Computed values

compound  case  method  remark  result
α-cristobalite SiO2(101) with 4.9 single silanols per nm²  band of the O-H stretch of weakly hydrogen-bonded OH bonded to Ru and Si (one mode per cell) at the reacting site after the step O-Ru(EtCp)* + N2H4 → O-Ru(NHNH2)* + EtCpH (earlier: Ru(EtCp)(dmpd) binds at O-H and loses dmpd as Hdmpd; dmpd = 2,4-dimethylpentadienyl), 1.6 nm² cell  rev-vdW-DF2  the product may have lower forms  mean length of the stretching bonds 0.987 Å
otherwise bare Si(001)-2×1  band of the Si-Cl stretch of Cl bonded to Si (one mode per cell) at the reacting site before the step Cl* + H* → HCl(g) (at the two atoms of one dimer (Si-Cl and C-H)), cell covering 2.4 square nanometres  rev-vdW-DF2  -  mean length of the stretching bonds 2.093 Å
β-Si3N4(0001) with NH2 and NH coverages of 6.0 and 6.0 nm⁻²  band of the Hf-N stretch of NH2 bonded to Hf (one mode per cell) at the reacting site after the step N-Hf(NH2)(NMe2)2* + NH3 → N-Hf(NH2)2(NMe2)* + HNMe2 (earlier: Hf(NMe2)4 binds at N-H and loses NMe2 as HNMe2, then NH3 replaces the grafted group's NMe2 with NH2, releasing HNMe2), cell covering 1.5 square nanometres  DFT-PBEsol  another conformer than in r2SCAN+rVV10; the product may have lower forms  mean length of the stretching bonds 2.095 Å
hydroxylated monoclinic HfO2(001), with 7.6 bridging OH per nm²  band of the Hf-O stretch of O bonded to Hf and Mo (mixed with the antisymmetric Hf-O stretch of OH bonded to two Hf; one mode per cell) at the reacting site after the step O-H* + MoO2Cl2 → O-MoO2Cl* + HCl, 1.1 nm² cell  rev-vdW-DF2  the product may have lower forms  mean length of the stretching bonds 2.294 Å
AlN(10-10) passivated with one NH2 group on every outermost Al and one H atom on every outermost N  band of the Al-N stretch of NH2 bonded to Al (mixed with the motion of the slab's own bonds; rock of NH2 bonded to Al; 4 modes per cell) at the reacting site before the step N-H* + Hf(NMe2)4 → N-Hf(NMe2)3* + HNMe2, cell covering 0.9 square nanometres  DFT-PBEsol  -  mean length of the stretching bonds 1.843 Å
Si0.5Ge0.5(100) with OH at each dimer's Si site and H at its Ge site, arranged on alternate sides of the dimer row  band of the antisymmetric Si-C stretch of CH3 bonded to Si (mixed with the rock of CH3 bonded to Si; 2 modes per cell) at the reacting site after the step O-H* + SiMe3(NMe2) → O-SiMe3* + HNMe2, cell covering 1.2 square nanometres  rev-vdW-DF2  one random arrangement of the alloy; the product may have lower forms  mean length of the stretching bonds 1.873 Å
pristine W(110) slab  band of the antisymmetric W-C stretch of C bonded to O and three W (mixed with the skeletal bend at C bonded to O and three W; the lower in wavenumber of 2 such; one mode per cell) at the reacting site after the step Mo(CO)6 → Mo(CO)5* + CO*, cell covering 1.1 square nanometres  r2SCAN+rVV10  the product may have lower forms  mean length of the stretching bonds 2.356 Å; Cartesian force constant between the bond's two atoms (along the bond) 4.0 eV/Å²; share of the named motion in the band 38 %
pristine Pt(111) slab  band of the antisymmetric Pt-O stretch of O bonded to three Pt (2 modes per cell) at the reacting site after the step MoO2Cl2 → MoOCl2* + O*, cell covering 1.1 square nanometres  DFT-PBEsol  the product may have lower forms  mean length of the stretching bonds 2.033 Å